{"compound": "3C-carborundum", "system": "tin dopant on a carbon site (Sn_{C}), defect conc. 1E20/cm3, q = +3, 3 unpaired e⁻, excl. free-carrier scattering", "method": "HSE06 (partly with r2SCAN force constants) + T-matrix and Boltzmann transport", "remark": "the same calculation in r2SCAN missed its lab check on dopants that give free carriers; leaves out scattering by the defect's spin or reorientation; may not be converged in the phonon mesh; from a small supercell, whose images affect the defect strongly", "lattice thermal conductivity at 300 K (with only the defect's mass change) [W/(m K)]": 198}